- Mn4Co3Pt (P4/mmm), fixed Mn4Co3Ni cell: r2SCAN density of states within about 0.2 eV of the Fermi level 0.613 states/eV per atom, spin polarisation near the Fermi level 89.47 %, largest spin moment on one atom 3.509 μB, orbital moment of the most magnetic element 0.011 μB
- Ag2CuPS4 (Ama2): r2SCAN (remark: doubtful) hole mass (harmonic mean over directions) 0.756 m_e
- ScGeIO6 (P312): r2SCAN (remark: doubtful: two programs disagree under PBEsol) energy of formation -1.45 eV per atom
- LiCuHgSiS4 (I-4): HSE06 calculated smallest direct gap 2.228 eV